First-principles data

compound & system & functional & remark & result \\
\hline
the aqueous cleavage of the Sn-O bond of Sn(CH3)(OH)2-OSn(OH)2CH3 (a cluster model of a tin-oxo resist) by acetic acid & 3 further explicit waters, etchant at 1 mol/L, a path on which the metal first binds the new group & ωB97M-V/SMD//B3LYP-D4 & this method missed its lab check; includes the metal's uptake of water; the metal may hold too few waters; forms with a further bridge, which can be much lower, were left out & electronic energy of the entrance-channel complex relative to the separated-reactant asymptote -91.3 kJ/mol \\
gas–solid reaction RuF5(g) + 4 AlH(CH3)2(g) → RuAl(s) + 2 Al(CH3)2F(g) + AlF3(g) + 4 CH4(g), written per RuF5 molecule & - & ωB97M(2) with measured sublimation enthalpies and rev-vdW-DF2's formation energy of the solid & the same calculation in ωB97M-V missed its lab check & 298 K reaction enthalpy -17.49 eV \\